Calculated properties

formula; symmetry; functional; magnetization M [μ_B/atom]
Ti6VNi5; P2/m, No. 10; DFT-r2SCAN; 0.05